Simulation summary

Crystal, Case, Theory, Remark, q_Bader(attacked Zr) [e], Bader charge on the leaving O atom [e], Bader charge q of the attacking H from the incoming molecule [e], Bader charge q(H) of the transferred atom [e]
amorphous-phase Zr2Al2O7, "reaction Zr-O + H2 → Zr-H + H-O of one molecule with one Zr-O bond, at one 2.23 Å bond picked for a low transition state, with the attacked Zr bonded to 7 O, and the leaving O to 3 Zr at angles of 87° and 146° to the bond, in the product", r2SCAN+rVV10, a learned potential made the glass; other bonds change too, 2.56, -1.35, -0.56, 0.64